First-principles data

formula, symmetry, method, result
SrPdZn2, "R3m, rhombohedral", r2SCAN, R(450 nm) 51 %; R(550 nm) 64 %; R(633 nm) 70 %; R(650 nm) 71 %
hexagonal La(OH)3, P63/m, HSE06, calculated lowest direct bandgap 5.41 eV; bandgap calculated with spin–orbit coupling (SOC) 5.40 eV